Simulation summary

InGaZnO4 (amorphous, quench rate = 270 K/ps), Zn atom (bonded to 5 O; 3.85 Å from the defect) at an O vacancy holding one H (charge +1; as H on metal; the missing O was bonded to 2 In and 1 Zn; nearest metals Zn at 1.9 Å, In at 2.1 Å, In at 2.3 Å, Ga at 3.2 Å and Ga at 3.3 Å) | r2SCAN (remark: not checked against measurements; a learned potential made the glass; without the cell's charged background, about 0.2 eV higher per unit of positive charge; with the core hole its sign may differ) | Zn 1s binding energy shift in the initial-state approximation, relative to the Zn mean in the pristine film: -0.14 eV | Zn 1s binding energy shift in the initial-state approximation, relative to the same atom without the defect: 0.04 eV